DFT results

At the r2SCAN meta-GGA level, Ce3InN [Pm-3m, cubic] (remark: doubtful) shows a formation energy of -1.00 eV/atom.